dithallium triselenide (Tl2Se3) (C2/c); hybrid DFT (HSE06); calculated minimum direct band gap 1.29 eV; calculated band-gap energy (incl. SOC) 0.98 eV; calculated smallest direct gap including spin–orbit coupling (SOC) 1.16 eV
C5H9CdClN2S3 (P-1); hybrid DFT (HSE06); calculated electronic band gap 4.9 eV